Computed values

r²SCAN gives an O atom (bonded to 3 In and 1 Zn; 3.77 Å from the defect) at interstitial H (charge -1; as a hydroxyl; nearest metals In at 2.3 Å, Zn at 2.4 Å, In at 2.5 Å, Zn at 2.5 Å and In at 2.7 Å) in amorphous 4:1:1 indium-gallium-zinc oxide (remark: such values missed their lab check; a learned potential made the glass; it may ionize in a larger cell; metals trap two of the electrons, and in HSE06 such forms are almost never as stable as charge +1) a quadrupole coupling C_Q of ¹⁷O of 1.59 MHz and a field-gradient asymmetry η of 0.85.

scalar-relativistic PBE0 predicts that an isolated neutral Cs–Cs atom pair (head-on approach along the lowest potential curve found, at the stated c.m. energy) (remark: not checked against measurements) has a distance of closest approach (at 1 eV) of 2.968 Å, a distance of closest approach (at 3 eV) of 2.575 Å, a distance of closest approach (at 10 eV) of 2.162 Å, a distance of closest approach (at 30 eV) of 1.794 Å, a distance of closest approach (at 100 eV) of 1.392 Å and a distance of closest approach (at 300 eV) of 1.051 Å.

r²SCAN predicts that an isolated 1.89 nm thick (110) slab of rhodium aluminide (Pm-3m) (thickness of 9 atomic planes) (remark: not checked against measurements) has an excess energy over the bulk crystal (0 K) of 0.171 eV/atom and an excess energy per nominal surface area (0 K) of 1.97 J/m².

HSE06 on r2SCAN geometries gives substitutional As on the N site at a mixed-type threading dislocation with b = a + c in gallium(III) nitride (P63mc) (b = 1/3⟨11-23⟩, line direction [0001], slip plane (1-100), lowest-energy core found, one defect every 10.4 Å along the line) (remark: not checked against measurements) a most stable charge state (at the core, Fermi level at mid-gap) of 0.00 e, a most stable charge state (in the bulk, Fermi level at mid-gap) of 0.00 e, a transition level above the bulk valence band (+2/+1, at the core) of 1.33 eV, a transition level above the bulk valence band (+1/0, at the core) of 1.33 eV and a transition level above the bulk valence band (+1/0, in the bulk) of 0.36 eV.

r2SCAN+rVV10 predicts that C2H4 on the bare ruthenium (0001) surface (not dissociated, surface concentration 0.99E14 cm-2) has a shortest bond from adsorbate C to surface Ru of 2.18 Å, a shortest bond from adsorbate H to surface Ru of 1.96 Å, a largest change in C-C bond length on adsorption of 0.125 Å and a largest change in C-H bond length on adsorption of 0.056 Å.

optB88-vdW//rev-vdW-DF2 predicts that the reaction Al(CH3CH(CH2)CH3)(hfac)* → Al(hfac)* + CH3CH(CH2)CH3* on Al-terminated θ-CuAl2(001) (hfac: hexafluoroacetylacetonate) (remark: the same calculation in rev-vdW-DF2 missed its lab check) has an activation barrier from the adsorbed reactant of 1.24 eV.

r2SCAN molecular dynamics gives one impact of a neutral 6.8 eV Xe atom on clean Pt(111) (incident at 30° from the normal, on a line that passes 0.61 Å from Pt at the top and 0.42 Å from Pt 2.3 Å below the top, slab at 0 K) (remark: one trajectory, not a mean) a kinetic energy of the atoms that stay (at the run's end, after 370 fs) of 2.41 eV, a gain in potential energy (at the run's end, after 370 fs) of 1.42 eV and an energy carried off by the damping that stands for the surrounding solid (at the run's end, after 370 fs) of 0.89 eV.

LC-ωPBE-D3(BJ)/SMD//B3LYP-D4 with no outer waters gives the solution-phase equilibrium C2H4NO2⁻ + [Ba(H2O)9]²⁺ ⇌ [Ba(C2H4NO2)(H2O)8]⁺ + H2O (solvent: water) (ligand, in any protonation state: glycinate) (remark: the same calculation in ωB97M-V/SMD missed its lab check; the method's mean absolute error on like measurements is 8.8 log units) a log10 of the binding constant at 25 °C of 1.9.

ωB97M-V/C-PCM//B3LYP-D4 predicts that splitting of SiF3–CH3 (a cluster mimicking low-k organosilica) at the Si–C bond by OH⁻ under aqueous conditions (6 additional explicit waters, etchant concentration 1 mol/L, associative mechanism, alternative to the lowest-energy path located) (remark: this method missed its lab check) has a Gibbs energy barrier at 25 °C (largest rise from the reactants or any minimum reached first) of 143.3 kJ/mol.

PBEsol on r2SCAN+rVV10 geometries predicts that a free-standing ZrO2 slab (parent phase: polar orthorhombic Pca21, orientation: (011), cation layers: 8) (c as the polar axis, uptake of 3 NH3 per surface in a 38 Å² cell) (remark: not checked against measurements; includes the effect of the field from its faces' net charge; it may have no barrier to the lower form; rough, as the bare film leaves this phase; only metastable) has an energy change from the bare film (per NH3 taken up, negative if favorable) of -0.631 eV.

r²SCAN predicts that an O atom (bonded to 2 In and 1 Ga; 2.55 Å from the defect) at an O vacancy (charge +2; the missing O was bonded to 2 In and 1 Ga; nearest metals In at 2.2 Å, Ga at 2.3 Å, Zn at 2.8 Å and In at 3.3 Å) in low-density a-InGaZnO4 model with ρ = 4.75 g·cm⁻³ (remark: such values missed their lab check; a learned potential made the glass; includes a lasting rearrangement of the glass) has a quadrupole coupling C_Q of ¹⁷O of 6.30 MHz and a field-gradient asymmetry η of 0.17.

HSE06 on r2SCAN geometries predicts that an In atom (bonded to 5 O at 2.05 to 2.25 Å) in amorphous In-Zn-O with In:Zn = 1:1 (melt-quench model no. 2, without defects) (remark: such values missed their lab check, which had only other elements; a learned potential made the glass) has a quadrupole coupling C_Q of ¹¹⁵In of 87 MHz.

HSE gives a molybdenum interstitial (Mo(i)) in diamond cubic silicon (Fd-3m) (total spin moment of 1 μB in the +1 charge state and 0 μB in the 0 charge state) (remark: other motions may carry the capture; such barriers missed their lab check, and real ones can be far lower) a Marcus capture barrier (electron capture at charge +1) of 1.71 eV.

scalar-relativistic r2SCAN gives an isolated B⁰–Pd⁰ atom pair (spin treatment: unrestricted, state: lowest found) an expectation value of S² (1.5 Å apart) of 0.76.

transition-state theory on ωB97M-V//r2SCAN+rVV10 with a CCSD(T) cluster correction predicts that the reaction O-H* + (O)2AlCl* → (O)3Al* + HCl (later ligand exchange; following O-H* + AlCl3 → O-AlCl2* + HCl and then O-H* + O-AlCl2* → (O)2AlCl* + HCl; the grafted Al is bonded to two O and one OH of the surface) on amorphous SiO2 with 4.1 OH/nm² (cell cross-section 1.45 nm² parallel to the surface) (remark: r2SCAN+rVV10 missed its lab check on barriers; one patch of a glass that a learned potential made; the products lie above the transition state) has a log10 of the rate constant of crossing the barrier in s⁻¹ (100 °C) of 0.1, a log10 of the rate constant of crossing the barrier in s⁻¹ (200 °C) of 2.8, a log10 of the rate constant of crossing the barrier in s⁻¹ (300 °C) of 4.6 and a log10 of the rate constant of crossing the barrier in s⁻¹ (400 °C) of 5.9.

ωB97M-V/SMD//B3LYP-D4 with no outer waters gives the aqueous conversion of [SiO(H2SiO4)(H3SiO4)(OH)]²⁻ (tetrahedral, singlet, ligand bound by 2 O, protonated at O ×5) to [Si(H2SiO4)2(OH)2]²⁻ (tetrahedral, singlet, ligand bound by 2 O, protonated at O ×4) (balanced by liquid water; ligand, in any protonation state: silicate) (remark: not checked against measurements) a standard Gibbs energy change at 25 °C of 9.2 kJ/mol.

r²SCAN gives an In atom (bonded to 5 O; 3.17 Å from the defect) at an O vacancy holding one H (charge +1; as H on metal; the missing O was bonded to 3 In and 1 Ga; nearest metals Ga at 1.7 Å, In at 2.3 Å, In at 2.6 Å, In at 2.7 Å and In at 3.3 Å) in amorphous In-Ga-Zn oxide (In:Ga:Zn = 3:1:1) (remark: not checked against measurements; a learned potential made the glass; without the cell's charged background, about 0.2 eV higher per unit of positive charge; with the core hole its sign may differ) an initial-state In 1s binding-energy shift (relative to its element's mean in the defect-free film) of 0.13 eV and an initial-state In 1s binding-energy shift (relative to the same atom without the defect) of -0.02 eV.

optB88-vdW//rev-vdW-DF2 predicts that cyclo-[CH(SiCl3)CHCHCHCH] on Si-terminated Mo3Si(110) (remark: the same calculation in rev-vdW-DF2 missed its lab check on binding energies) has a harmonic free energy of adsorption at 10 Pa (200 °C) of 0.53 eV, a harmonic free energy of adsorption at 10 Pa (300 °C) of 0.82 eV and a harmonic free energy of adsorption at 10 Pa (400 °C) of 1.11 eV.

ωB97M-V//ωB97X-D3(BJ) predicts that the gas-phase dissociation Hacac⁺ → acac⁺ (rearranged) + H (parent molecule: acetylacetone (enol), acac: the neutral radical of the acetylacetonato ligand) (remark: not checked against measurements) has a dissociation energy at 0 K of 3.65 eV.

LAK on r2SCAN geometries predicts that a Ga atom (bonded to 4 O; 3.64 Å from the defect) at interstitial H (charge -1; as a hydroxyl; nearest metals Ga at 2.6 Å, Ga at 2.6 Å, Ga at 2.8 Å, Ga at 2.9 Å and Ga at 3.1 Å) in amorphous Ga2O3 (remark: such values missed their lab check; a learned potential made the glass; metals trap two of the electrons, and in HSE06 such forms are almost never as stable as charge +1; includes a lasting rearrangement of the glass) has a quadrupole coupling C_Q of ⁷¹Ga of -20.7 MHz.

PBEsol ΔSCF on r2SCAN+rVV10 geometries predicts that an O atom (bonded to S) of intact adsorbed MeSO3H on bare (100) face of TiN (coverage = 0.86/nm2) (remark: its lab check passed, but had no case like this; at best metastable, as a reacted form is lower; the hole is probably overscreened in this small cell; a charge-transfer final state, so the main line may lie higher) has a core-level O 1s binding energy (from the Fermi level, calibrated to one measured line) of 533.89 eV.

r2SCAN+rVV10 predicts that the removal of one surface atom as Ni(g) on bare Ni(111) following hydrogen adsorption, 14.4 × 10¹⁴ cm⁻² H added (simulation cell with a 0.62 nm² cross-section parallel to the surface) (remark: not checked against measurements; an upper bound) has a removal energy (at the easiest site found, with any ligands taken from the surface) of 5.98 eV.

scalar-relativistic Hartree-Fock gives an isolated Sb⁰–Ba⁰ atom pair (head-on approach along the lowest potential curve found, at the stated c.m. energy) (remark: not checked against measurements) a distance of closest approach (at 3 eV) of 2.352 Å, a distance of closest approach (at 10 eV) of 2.017 Å, a distance of closest approach (at 30 eV) of 1.686 Å, a distance of closest approach (at 100 eV) of 1.329 Å, a distance of closest approach (at 300 eV) of 1.028 Å and a distance of closest approach (at 1000 eV) of 0.751 Å.

ωB97M-V/SMD//B3LYP-D4 predicts that the aqueous-phase hydrolysis of the Si-C linkage by H3O⁺ in the Si(CH3)2(OH)-CH3 cluster representing a low-κ organosilicate dielectric (3 additional explicit water molecules, 1 M etchant, dissociative pathway) (remark: this method missed its lab check; probably too high, as the hydronium must stay beside the bond) has a gas-phase electronic part of the Gibbs energy barrier at 25 °C of 66.5 kJ/mol, a continuum solvation part of the Gibbs energy barrier at 25 °C of 37.0 kJ/mol, a zero-point part of the Gibbs energy barrier at 25 °C of 1.0 kJ/mol, a thermal enthalpy part of the Gibbs energy barrier at 25 °C of -2.5 kJ/mol and an entropic (-TΔS) part of the Gibbs energy barrier at 25 °C of 57.3 kJ/mol.